Calculated properties

PBEsol ΔSCF on r²SCAN+rVV10 geometries run on pristine molybdenum (110) substrate, surface Mo atom (bonded to 10 Mo, and to C and Ga of the adsorbate; 0.1 Å above the adsorbate-free surface's top heavy atom; one of 3 alike) beside intact adsorbed GaMe3, adsorbed at an areal density of 0.89/nm² (remark: its lab check passed, but had no case like this; at best metastable, as a reacted form is lower) finished: core-level Mo 3d5/2 binding energy (from the Fermi level, calibrated to one measured line) = 227.77 eV, core-level Mo 3d5/2 binding-energy shift (relative to the substrate's own line) = -0.13 eV